DFT results

| Crystal | Symmetry | System | Functional | Remark | Result | observed |
|---|---|---|---|---|---|---|
| Hf5Te4 | I4/m, tetragonal | - | PBEsol | - | density of states within about 0.4 eV of the Fermi level 0.550 states/eV per atom | - |
| Ga3AlN3P | R3m, rhombohedral | C-on-N substitution (C_N), 1/12 substitution | HISS | doubtful | calculated widest gap near the Fermi level 1.251 eV | - |
| PtAl4Ge | - | (101) thin film, thickness ≈ 14 Å, indices referred to the ordered cell, Tl substituted for the outermost Al | PBEsol | - | density of states within about 0.2 eV of the Fermi level 0.222 states/eV per atom | - |
| Yb2OS2 | P21/c | (010) surface, 6.7 Å film | PBEsol | - | surface energy 1.23 J/m² | - |
| SnTe3 | P4/mmm | (110) surface, 18.9 Å film | PBEsol | doubtful | surface energy 0.20 J/m² | - |
| V4N3 | I4/mmm, tetragonal | (100)-oriented surface, 10.1 Å thick film | r2SCAN | - | surface energy 1.43 J/m² | - |
| CdO (cadmium(II) oxide) | P6_3/mmc, hexagonal | (10-11)-oriented surface, 8.2 Å thick film | HSE06 | - | calculated smallest direct gap 1.677 eV | bulk CdO (rocksalt, Fm-3m): smallest direct gap 2.35 eV (direct optical gap) |
| InGa4Bi | P6/mmm, hexagonal | (11-20)-oriented surface, 7.1 Å thick film | r2SCAN | doubtful | density of states within about 0.2 eV of the Fermi level 0.393 states/eV per atom | - |
| TiMnCu4In2 | P4/mmm, tetragonal | Mo-on-Ti substitution (Mo_Ti), 1/4 substitution | PBEsol | - | lattice constant a 4.338 Å; lattice constant c 6.125 Å; mean distance from the doped site to its 8 nearest neighbours 2.674 Å; change in volume per atom -0.164 % | - |
| Ti4AgZn | P4/mmm, tetragonal | (110)-oriented surface, 4.2 Å thick film | PBEsol | - | surface energy 1.95 J/m² | - |
| ordered In0.75Ga0.25Te0.75Se0.25 | Pm, monoclinic | - | r2SCAN+D3(BJ) | - | mean electron effective mass 0.15 electron masses | - |
| Hg6S2Se3Te | P-4m2, tetragonal | neutral missing Hg atom (v_Hg) (site 2 of 3), periodic cell with 24 atoms | PBE0 | - | calculated widest gap near the Fermi level 1.145 eV; calculated gap between filled and empty levels 1.145 eV | - |
| W2MoVSe8 | Pmm2, orthorhombic | Nb-on-W substitution (Nb_W) (site 2 of 2), 1/4 substitution | vdW-DF2 | - | density of states within about 0.4 eV of the Fermi level 0.575 states/eV per atom | - |
| AgGa7 | Fm-3m | Al substituting for Ga (next to 12 Ga), 1 in 28 | r2SCAN+SOC | - | density of states within about 0.4 eV of the Fermi level 0.364 states/eV per atom | - |
| RaAg2SnS4 | I222, orthorhombic | (010)-oriented surface, 7.2 Å thick film | SCAN+rVV10 | - | calculated smallest direct gap 2.091 eV | - |
| InAuNiSn | P3m1, trigonal | - | optPBE-vdW | - | density of states within about 0.4 eV of the Fermi level 0.463 states/eV per atom | - |